(101) face of alpha-cristobalite SiO2 carrying 4.9 hydroxyls per square nanometre as single silanols, O atom (in C4H10AlO; bonded to C and Al; accepting an H bond from O) of the adsorbed product of the step O-H* + AlMe2(OiPr) → O-AlMe(OiPr)* + CH4, at a coverage of 0.61/nm² | PBEsol ΔSCF on r2SCAN+rVV10 geometries (remark: its lab check passed, but had no case like this; the product may have lower forms) | core-level O 1s binding energy (from the vacuum level of the adsorbate-free surface, calibrated to one measured line): 536.85 eV | core-level O 1s binding-energy shift (relative to the substrate's own line): -1.09 eV